Computed values

| Compound | Symmetry | Case | expt. | Theory | Remark | Result |
|---|---|---|---|---|---|---|
| NiAs-type baria | - | - | BaO (Fm-3m): formation enthalpy = -133.4 kcal/mol (heat of oxidation per mole of metal) | r²SCAN | - | enthalpy of formation -2.75 eV atom⁻¹ |
| ScZrIn | P63/mmc | - | - | PET-OMat-S (machine-learned potential) | without LO-TO splitting | top zone-centre optical mode 223 cm^-1 |
| TaMoCuAl8 | Cm | neutral Cu-on-Al antisite defect (next to 8 Al, 1 Mo and 3 Ta), 33-site supercell, all Δμ = 0 relative to the elemental phases | - | LDA | doubtful: it includes the strain energy of another functional's geometry | formation enthalpy 0.55 eV |
| TiWMo4Cr2C8 | Fmm2 | - | - | GGA-PBEsol | - | cell volume per atom 9.7 Å³ per atom |